Simulation summary

(CH3)3CNH2(ads) → CH3C(CH2)(CH3)NH2(ads) + H(ads) on Ru(0001) at an O precoverage of 9.8 nm⁻², slab cell with a surface area of 1.02 nm² by harmonic transition-state theory on optB88-vdW//rev-vdW-DF2 (remark: the same calculation in rev-vdW-DF2 missed its lab check on clean surfaces' barriers; may be too fast, as any rise to the separated fragments isn't counted) => log10(kf/s⁻¹) at 200 °C 3.8, log10(kf/s⁻¹) at 300 °C 5.3, log10(kf/s⁻¹) at 400 °C 6.4
scission of surface-bound SiCl2CH3 into surface-bound CH3 and SiCl2 on the Co/Si termination of CoSi2(110) by harmonic transition-state theory on rev-vdW-DF2 (remark: this method missed its lab check on barriers) => log10(kf/s⁻¹) at 200 °C 1.8, log10(kf/s⁻¹) at 300 °C 3.6, log10(kf/s⁻¹) at 400 °C 4.8, log10 kb (s⁻¹ per site, unit coverages) at 300 °C 6.4
scission of surface-bound Ru(CH3)F4 into surface-bound RuF4 and CH3 on the Al/Ru termination of RuAl(110) by harmonic transition-state theory on RPBE//rev-vdW-DF2 (remark: the barrier may be far too high, as the top wasn't joined to the reactant; no saddle, as the path falls straight to the products) => log10(kf/s⁻¹) at 200 °C 8.0, log10(kf/s⁻¹) at 300 °C 8.7, log10(kf/s⁻¹) at 400 °C 9.2, log10 kb (s⁻¹ per site, unit coverages) at 300 °C 6.1
boron-assisted abstraction MoO2I2* + B* → MoO2I* + BI* on Mo(321) precovered with 16.2 B per nm², slab cell with a surface area of 1.11 nm² by harmonic transition-state theory on rev-vdW-DF2 (remark: this method missed its lab check on clean surfaces' barriers; it may split as it lands; the search may have missed a lower arrangement of the layer; may be too fast, as any rise to the separated fragments isn't counted) => log10 of the forward rate constant in s⁻¹ at 200 °C, per site at unit coverages 5.5, log10 of the forward rate constant in s⁻¹ at 300 °C, per site at unit coverages 6.8, log10 of the forward rate constant in s⁻¹ at 400 °C, per site at unit coverages 7.8